DFT results

1. tetragonal MgHgTe2 (space group P-4m2, tetragonal), -0.5% isotropic strain within the (001) plane: vdW-DF3-opt1 minimum optical phonon frequency ω_min at the Γ point (imaginary modes negative) 25.17 1/cm
2. BeMg4Se5 (space group I-4): MACE-MPA-0 (machine-learned potential) mean atomic volume 25.0 Å³ per atom
3. Sc2O2Se (space group P-3m1): GAM C13 78.01 GPa, C33 200.1 GPa, C44 67.51 GPa, isotropic Poisson ratio (VRH) 0.279, polycrystalline longitudinal sound velocity 6.612 km/s, v_t (polycrystal) 3.663 km/s
4. orthorhombic Co2PtNiAlSi (space group I212121, orthorhombic), -1.5% isotropic strain within the (100) plane: DFT-PBEsol (remark: without LO-TO splitting) highest phonon wavenumber at q = 0 (without LO–TO splitting) 447 1/cm
5. cubic NbFe4Au (space group F-43m, cubic): DFT-PBEsol bulk modulus B 232 GPa
6. tetragonal Rh2NiAl3 (space group P4/mmm, tetragonal): optB88-vdW density of states within about 0.4 eV of the Fermi energy 0.407 states/eV per atom
7. tetragonal VGeP (space group P4/nmm, tetragonal): PET-MAD-S 1.6 (machine-learned potential) mean atomic volume 14.3 Å³ per atom
8. tetragonal Pt8NiPd (space group P4/m, tetragonal), +0.8% isotropic strain within the (001) plane: HSEsol magnetic moment per atom 0.54 μB per atom
9. cubic PdMn7 (space group Fm-3m, cubic): DFT-r2SCAN (remark: doubtful) mean atomic volume 15.4 Å³ per atom
10. monoclinic PtSSe (space group C2/m, monoclinic): optPBE-vdW minimum optical phonon frequency ω_min at the Γ point (imaginary modes negative) 93.35 1/cm
11. trigonal Y3PBi2 (space group P-3m1, trigonal): DFT-HSE06 (remark: without LO-TO splitting) highest phonon wavenumber at q = 0 (without LO–TO splitting) 254 1/cm
12. orthorhombic GaAl3Sb3As (space group Pmm2, orthorhombic), -0.75% isotropic strain within the (100) plane: PBE0-1/3 mean atomic volume 27.0 Å³ per atom
13. anti-rutile dititanium nitride: DFT (LDA) (remark: without LO-TO splitting) highest phonon wavenumber at q = 0 (without LO–TO splitting) 675 1/cm
14. cubic Ca2SiGeO6 (space group Fm-3m, cubic): AM05 v_t (polycrystal) 5.493 km/s, Debye characteristic temperature from elastic data 844.5 K
15. MnAg2SnTe4 (space group I-42m): DFT-r2SCAN mean atomic volume 33.0 Å³ per atom
16. trigonal Mg4CdZnO6 (space group P-3m1, trigonal), -2.4% [0001] uniaxial strain: M06-HF calculated lowest direct bandgap 11.86 eV
17. BaLa2Pt (space group R3m), on the lattice of BaLa2Co: rev-vdW-DF2 density of states within about 0.2 eV of the Fermi energy 1.334 states/eV per atom, mean carrier speed at the Fermi energy 1.983 10⁵ m/s
18. orthorhombic Na3HF2 (space group Immm, orthorhombic), -1.6% [001] uniaxial strain: G0W0+BSE binding energy E_b of the lowest-energy direct exciton 1.993 eV, lowest bright exciton energy 7.442 eV, RI at 589 nm (incl. excitons) 1.467
19. orthorhombic TaAu5 (space group Cmmm, orthorhombic): DFT-r2SCAN (remark: without LO-TO splitting) highest phonon wavenumber at q = 0 (without LO–TO splitting) 141 1/cm
20. orthorhombic PbMg3SeTe3 (space group Pmm2, orthorhombic): EV93 electron effective mass 0.56 m_e
21. triclinic SnPbAuBr7 (space group P1, triclinic): DFT-r2SCAN minimum optical phonon frequency ω_min at the Γ point (imaginary modes negative) 25.28 1/cm
22. cubic Ta2CrCu (space group Fm-3m, cubic): DFT-r2SCAN mean atomic volume 14.8 Å³ per atom
23. monoclinic Li4Ba2Ca2SbAs3 (space group Cm, monoclinic): DFT-PBEsol (remark: doubtful: it relaxed to a cell whose proportions differ from the given one's by over 8%) bulk modulus B 41 GPa
24. rhombohedral Ba3Be3As2PH3 (space group R3, rhombohedral): DFT-r2SCAN formation enthalpy -0.83 eV/atom
25. InAlBi2 (space group I-42d): PET-MAD-S 1.6 (machine-learned potential) mean atomic volume 35.1 Å³ per atom
26. CdZn3Se4 (space group Pm): DFT-r2SCAN formation enthalpy -0.81 eV/atom
27. trigonal In3AlP2Sb2 (space group P3m1, trigonal): MACE-MPA-0 (machine-learned potential) G_VRH 18.81 GPa, Hill-averaged Young's modulus 50.57 GPa, C11 77.57 GPa, C12 42.86 GPa, C13 35.86 GPa, C33 103.7 GPa
28. tetragonal AlPd2 (space group I4/mmm, tetragonal), in the unit cell of AlAu2: DFT (LDA) density of states within about 0.2 eV of the Fermi energy 0.447 states/eV per atom, mean carrier speed at the Fermi energy 6.942 10⁵ m/s
29. tetragonal NaAlTe2 (space group I-42d, tetragonal), in the unit cell of AgAlTe2: DFT-PBEsol (remark: without LO-TO splitting) highest phonon wavenumber at q = 0 (without LO–TO splitting) 355 1/cm
30. Ba2HfZrO6 (space group Fm-3m), -3% biaxial strain in the (001) plane, other dimensions held: DFT-PBEsol ΔE vs. the undeformed cell 39.01 meV atom⁻¹, direction-averaged in-plane stress σ_ip (positive for tension) -15.29 GPa
31. NbW (space group Cmme): HSEsol calculated VBM–CBM gap 0.00 eV
32. tetragonal Ge2Si (space group I41/amd, tetragonal), +1% isotropic strain within the (110) plane: GFN1-xTB (tight binding) ΔE vs. the undeformed cell 1.591 meV atom⁻¹, direction-averaged in-plane stress σ_ip (positive for tension) 1.061 GPa